| crystal | case | theory | remark | defect formation energy E^f for a mid-gap Fermi level [eV] |
|---|---|---|---|---|
| half-Heusler GaPtTa | Sn_Ga defect, in the growth environment that most promotes this defect | r2SCAN with HSE06 band edges | further charges may be stable | 0.16 |